a-Al2O3/a-InGa3Zn2O8 interface with a nearby oxygen vacancy, 0.3 Å into the amorphous InGa3Zn2O8 from interface 1, total charge 0, reaction: the O vacancy + H2 → 2 H on its cations by r2SCAN meta-GGA (remark: one path at one site in one model; the products have a lower arrangement; not checked against measurements) => ETS − EFS 0.75 eV, energy change of the reaction (products minus reactants) 0.65 eV
a-HfO2/a-In3GaZn2O8 interface with a nearby oxygen vacancy, 0.0 Å into the amorphous HfO2 from interface 2, total charge +2, reaction: H in the O vacancy + H on a nearby anion → the vacancy + H2 by HISS (remark: one path at one site in one model; not checked against measurements) => ETS − EFS 0.15 eV